Cu2SiTe2S (Cm, monoclinic); PET-OMat-S (machine-learned potential); ω_max(Γ) of the simulation cell: 337.2 1/cm; mixing energy relative to Cu2SiS3 and Cu2SiTe3 in the Imm2 structure: 61.97 meV per atom
MgMn3OTe3 (C2, monoclinic); PBEsol; ω_max(Γ) of the simulation cell: 422.7 1/cm
WSSe (Cm, monoclinic); GFN1-xTB (tight binding) (remark: doubtful: it relaxed to a cell whose proportions differ from the given one's by over 8%); ω_max(Γ) of the simulation cell: 423.9 1/cm
FeRu3Pt4 (I4/mmm); HSE06 (remark: not the ground state; doubtful); ω_max(Γ) of the simulation cell: 232.0 1/cm
Ag2GaBTe4 (I-4, tetragonal); PBEsol; ω_max(Γ) of the simulation cell: 492.4 1/cm; hole effective mass mh* harmonically averaged over directions: 0.182 m₀
Sn2GeSi2C (Cm, monoclinic); r²SCAN; ω_max(Γ) of the simulation cell: 787.3 1/cm; mixing energy relative to Ge3Si2C and Sn3Si2C in the Imm2 structure: 101.2 meV per atom
MoFe2Si (I4/mmm, tetragonal); MACE-MPA-0 (machine-learned potential); ω_max(Γ) of the simulation cell: 318.6 1/cm
Ti2CuAl2 (I4mm, tetragonal); EAM (force field); ω_max(Γ) of the simulation cell: 292.5 1/cm
ZrTiSi2O8 (I-4m2, tetragonal); PBEsol; ω_max(Γ) of the simulation cell: 1047 1/cm; mixing energy relative to ZrSiO4 and TiSiO4 in the I41/amd structure: 21.81 meV per atom
BaSrCa4P4 (C2/m, monoclinic); r²SCAN; ω_max(Γ) of the simulation cell: 271.1 1/cm; mixing energy relative to BaCa2P2 and SrCa2P2 in the P-3m1 structure: 6.038 meV per atom
Bi2Te5 (C2/m, monoclinic); MACE-MPA-0+D3(BJ) (machine-learned potential) (remark: doubtful: it relaxed to a cell whose proportions differ from the given one's by over 8%); ω_max(Γ) of the simulation cell: 127.7 1/cm
KCuS (Cmcm, orthorhombic); r²SCAN; ω_max(Γ) of the simulation cell: 317.4 1/cm
AgIn2AlF6 (Fm-3m, cubic); HSE06; ω_max(Γ) of the simulation cell: 545.3 1/cm
CsAuBr2 (C2/m); PBEsol; ω_max(Γ) of the simulation cell: 254.2 1/cm
Cs2TaOBr4Cl (I4mm, tetragonal); MACE-MPA-0 (machine-learned potential); ω_max(Γ) of the simulation cell: 924.7 1/cm; mixing energy relative to Cs2TaOCl5 and Cs2TaOBr5 in the I4mm structure: 3.714 meV per atom
SrCaAlTaO6 (F-43m, cubic); r²SCAN; ω_max(Γ) of the simulation cell: 895.7 1/cm
CuZnVO4 (Cmcm); r²SCAN; ω_max(Γ) of the simulation cell: 830.1 1/cm
HfZrAu2Al2 (Amm2, orthorhombic); MACE-MPA-0 (machine-learned potential) (remark: doubtful: it relaxed to a cell whose proportions differ from the given one's by over 8%); ω_max(Γ) of the simulation cell: 330.5 1/cm; mixing energy relative to ZrAuAl and HfAuAl in the P-6m2 structure: -4.713 meV per atom
Mg4Ga2AsPN8 (Pm); r²SCAN; ω_max(Γ) of the simulation cell: 904.8 1/cm; mixing energy relative to Mg2GaPN4 and Mg2GaAsN4 in the Pmn21 structure: 4.605 meV per atom
M-type LuTaO4; MACE-MPA-0 (machine-learned potential); ω_max(Γ) of the simulation cell: 793.7 1/cm
BeZnSe2 (R3m); PBEsol (remark: doubtful: it relaxed to a cell whose proportions differ from the given one's by over 8%); ω_max(Γ) of the simulation cell: 513.4 1/cm
vacancy-ordered double perovskite Cs2HfCl6; PBEsol; ω_max(Γ) of the simulation cell: 322.6 1/cm
TiVBr6 (P-31m, trigonal), on the lattice of HfVBr6; rVV10; ω_max(Γ) of the simulation cell: 278.4 1/cm; largest single-site spin moment (m_max): 2.216 μB
Ru5Ge (P2/m, monoclinic); PET-OMat-S (machine-learned potential); ω_max(Γ) of the simulation cell: 237.7 1/cm